First-principles data

Sc2CO (space group No. 166); r²SCAN+rVV10; heat of formation -2.17 eV per atom
Be2SeS (space group No. 115); r²SCAN; heat of formation -1.06 eV per atom
NiSiTeO6 (space group P312); r²SCAN+U; heat of formation -1.78 eV per atom
Nd2WO6 (space group No. 19); r²SCAN+U; heat of formation -3.22 eV per atom; vs observed: Nd2WO6 (C2/c): formation enthalpy = -2831 kJ/mol, or -3.26 eV/atom
tetragonal WSi2; r²SCAN; heat of formation -0.31 eV per atom; vs observed: formation enthalpy = -22 kcal/mol (C11 tetragonal)
Pb7Bi4Te11Se2 (space group P-1); r²SCAN+rVV10; heat of formation -0.39 eV per atom
Na2Si2O5 (space group P21/c); r²SCAN; heat of formation -2.73 eV per atom; vs observed: formation enthalpy = -2473.6 kJ/mol (monoclinic, 298 K)
HfMo2O8 (space group No. 164); optB86b-vdW; heat of formation -2.49 eV per atom
LaPSe4 (space group I41/acd); HSE; heat of formation -1.09 eV per atom
AuHg3 (space group No. 221); r²SCAN; heat of formation 0.14 eV per atom
InSbTe4 (space group No. 12); r²SCAN+rVV10; heat of formation -0.14 eV per atom
CaAs2O6 (space group No. 162); r²SCAN+rVV10; heat of formation -2.00 eV per atom
Hf(SeO3)2 (space group No. 147); r²SCAN+rVV10; heat of formation -1.81 eV per atom
Ga4Al5BiSb6As2 (space group No. 1); r²SCANh; heat of formation -0.31 eV per atom
CsSbO3 (space group Fd-3m); r²SCAN; heat of formation -1.57 eV per atom
AgRh2Ir3Sb4Se8 (space group No. 147); r²SCAN+rVV10; heat of formation -0.45 eV per atom
BeTiGe3O9 (space group No. 12); HSE; heat of formation -2.16 eV per atom
Na2W2O7 (space group No. 36); r²SCAN; heat of formation -2.33 eV per atom; vs observed: Na2W2O7 (Cmce): formation enthalpy = -2485 kJ/mol
SiSF8 (space group No. 146); r²SCAN+rVV10; heat of formation -2.54 eV per atom
O3-NaCoO2; r²SCAN+U; heat of formation -1.53 eV per atom
GaGeCN (space group No. 160); r²SCAN; heat of formation -0.11 eV per atom
LaMn2Ge2 (space group I4/mmm); r²SCAN; heat of formation -0.66 eV per atom
stishovite-type BeF2; r²SCAN; heat of formation -3.24 eV per atom; vs observed: BeF2 (quartz type, P3121): formation enthalpy = -1026.8 kJ/mol (298 K)
TiNb2 (space group No. 11); r²SCAN+rVV10; heat of formation 0.03 eV per atom